DFT results

| crystal | symmetry | theory | result |
|---|---|---|---|
| trigonal BaSr2Te3 | #164 | DFT (PBEsol) | elastic modulus C33 52.45 GPa; elastic modulus C44 28.79 GPa; ν_H 0.255; polycrystalline longitudinal sound velocity 3.477 km s⁻¹; v_t (polycrystal) 1.994 km s⁻¹; Debye characteristic temperature from elastic data 196.2 K |
| trigonal MgAg2Te2 | #164 | vdW-DF3-opt2 | elastic modulus C33 93.68 GPa; elastic modulus C44 27.76 GPa; ν_H 0.329; polycrystalline longitudinal sound velocity 3.486 km s⁻¹; v_t (polycrystal) 1.758 km s⁻¹; Debye characteristic temperature from elastic data 200.6 K |
| hexagonal Zr3Cu4Ga2 | #189 | DFT (PBEsol) | elastic modulus C33 167.2 GPa; elastic modulus C44 100.5 GPa; ν_H 0.324; polycrystalline longitudinal sound velocity 5.218 km s⁻¹; v_t (polycrystal) 2.665 km s⁻¹; Debye characteristic temperature from elastic data 355.7 K |
| hexagonal BaCaOTe | #186 | LC-ωPBE | elastic modulus C33 61.82 GPa; elastic modulus C44 24.62 GPa; ν_H 0.314; polycrystalline longitudinal sound velocity 3.824 km s⁻¹; v_t (polycrystal) 1.992 km s⁻¹; Debye characteristic temperature from elastic data 211.8 K |
| trigonal MgCd2S3 | #164 | DFT (r2SCAN) | elastic modulus C33 139.5 GPa; elastic modulus C44 41.32 GPa; ν_H 0.278; polycrystalline longitudinal sound velocity 5.310 km s⁻¹; v_t (polycrystal) 2.943 km s⁻¹; Debye characteristic temperature from elastic data 362.8 K |
| tetragonal LaPt2Cu2 | #123 | DFT (PBEsol) | elastic modulus C33 216.9 GPa; elastic modulus C44 36.44 GPa; direction-averaged ω_p 4.380 eV; ab-plane unscreened plasma frequency 4.715 eV; intraband plasma energy for polarisation parallel to the c axis 3.617 eV; mean ρ_0 × λ over crystal directions 16.33 10⁻¹⁶ Ω m² |
| Pt5Al | P4/mmm | DFT (PBEsol) | elastic modulus C33 331.1 GPa; elastic modulus C44 83.21 GPa; direction-averaged ω_p 6.129 eV; ab-plane unscreened plasma frequency 6.772 eV; mean ρ_0 × λ over crystal directions 6.966 10⁻¹⁶ Ω m²; product of resistivity and electron mean free path in the ab plane 5.862 10⁻¹⁶ Ω m² |
| rhombohedral Mg3TiRh4 | #166 | DFT (PBEsol) | elastic modulus C33 263.7 GPa; elastic modulus C44 68.17 GPa; ν_H 0.293; polycrystalline longitudinal sound velocity 5.663 km s⁻¹; v_t (polycrystal) 3.064 km s⁻¹; Debye characteristic temperature from elastic data 417.9 K |
| rhombohedral LaInF6 | #148 | DFT (PBEsol) | elastic modulus C33 41.01 GPa; elastic modulus C44 39.25 GPa; ν_H 0.149; polycrystalline longitudinal sound velocity 3.636 km s⁻¹; v_t (polycrystal) 2.336 km s⁻¹; Debye characteristic temperature from elastic data 276.6 K |
| tetragonal LaPdGe2Sn | #107 | DFT (PBEsol) | elastic modulus C33 129.2 GPa; elastic modulus C44 28.55 GPa; ν_H 0.361; polycrystalline longitudinal sound velocity 4.067 km s⁻¹; v_t (polycrystal) 1.895 km s⁻¹; Debye characteristic temperature from elastic data 228.2 K |
| Cu2AgB | R3m | DFT (PBEsol) | elastic modulus C33 228.8 GPa; elastic modulus C44 39.31 GPa; direction-averaged ω_p 6.492 eV; ab-plane unscreened plasma frequency 6.653 eV; intraband plasma energy for polarisation parallel to the c axis 6.158 eV; mean ρ_0 × λ over crystal directions 9.782 10⁻¹⁶ Ω m² |
| tetragonal YSc2GaN | #123 | DFT (PBEsol) | elastic modulus C33 244.8 GPa; elastic modulus C44 68.72 GPa; direction-averaged ω_p 3.085 eV; ab-plane unscreened plasma frequency 3.049 eV; intraband plasma energy for polarisation parallel to the c axis 3.158 eV; mean ρ_0 × λ over crystal directions 20.15 10⁻¹⁶ Ω m² |
| rhombohedral CsRb2BiF6 | #146 | HSEsol | elastic modulus C33 21.02 GPa; elastic modulus C44 9.05 GPa; ν_H 0.338; polycrystalline longitudinal sound velocity 2.745 km s⁻¹; v_t (polycrystal) 1.357 km s⁻¹; Debye characteristic temperature from elastic data 159.5 K |
| tetragonal TiMoPd | #129 | DFT (PBEsol) | elastic modulus C33 268.7 GPa; elastic modulus C44 88.14 GPa; ν_H 0.316; polycrystalline longitudinal sound velocity 5.827 km s⁻¹; v_t (polycrystal) 3.020 km s⁻¹; Debye characteristic temperature from elastic data 407.1 K |
| rhombohedral Na3TeO3F3 | #146 | DFT (PBEsol) | elastic modulus C33 60.17 GPa; elastic modulus C44 23.61 GPa; ν_H 0.267; polycrystalline longitudinal sound velocity 4.568 km s⁻¹; v_t (polycrystal) 2.574 km s⁻¹; Debye characteristic temperature from elastic data 357.3 K |
| LaRu2Zn2C | P4/mmm | DFT (PBEsol) | elastic modulus C33 240.4 GPa; elastic modulus C44 75.76 GPa; ν_H 0.259; polycrystalline longitudinal sound velocity 5.777 km s⁻¹; v_t (polycrystal) 3.296 km s⁻¹; Debye characteristic temperature from elastic data 438.0 K |